Simulation summary

HSE06 ΔSCF on r2SCAN geometries predicts that an O atom (neighbours In at 2.08 Å (which has 5 O), In at 2.10 Å (4 O), In at 2.17 Å (6 O); 2.85 Å from the defect) at an O vacancy (charge 0; the missing O was bonded to 1 In, 1 Ga and 2 Zn; nearest metals Ga at 1.7 Å, Zn at 1.7 Å, In at 2.6 Å, Zn at 2.8 Å and Ga at 3.7 Å) in melt-quenched amorphous InGaZnO₄ (quench rate 3 K/ps) (remark: not checked against measurements; a learned potential made the glass) has an O 1s core-level shift (CLS) from the mean O binding energy in the pristine film of -0.50 eV.
harmonic transition-state theory on rev-vdW-DF2 predicts that Al–Cp bond cleavage in adsorbed Al(N(CH₃)₂)(Cp) that leaves both Al(N(CH₃)₂) and Cp bound to Al/Rh-terminated RhAl(110) (remark: this method missed its lab check on barriers; no saddle, and the path may rise further) has a log10 of the forward rate constant in s⁻¹ at 200 °C of 12.8, a log10 of the forward rate constant in s⁻¹ at 300 °C of 12.7, a log10 of the forward rate constant in s⁻¹ at 400 °C of 12.6 and a log10 of the reverse rate constant in s⁻¹ at 300 °C, per site at unit coverages of 10.2.